compound	space group	case	theory	remark	result
ordered In$_{0.5}$Ga$_{0.5}$As	I-42m, #121	germanium dopant on an indium site (site 1 of 2), sublattice concentration 1/8	PBEsol	-	calculated gap between filled and empty levels 0.000 eV
β-PbO2	P42/mnm	Lu substituting for Pb, 25% Lu	PBEsol	doubtful: the moment doesn't fit the electron count, so bands are partly filled on this k-mesh	net spin moment of the cell 0.875 μB; largest spin moment on one atom 0.166 μB
PbSn2Te3	Immm	neutral Pb-on-Sn antisite, 30-atom cell, from the pure elements	rMS-RPBEl	doubtful: it includes the strain energy of another functional's geometry	defect formation energy -0.31 eV
NiAs-type TiSe	P6$_{3}$/mmc, #194	chromium dopant on a titanium site, sublattice concentration 1/18	optB86b-vdW	doubtful: the result may owe much to the strain of another method's geometry	density of states within about 0.4 eV of the Fermi level 0.921 states/eV per atom; spin polarisation near the Fermi level -0.27 %; net spin moment of the cell 0.378 μB; largest spin moment on one atom 3.427 μB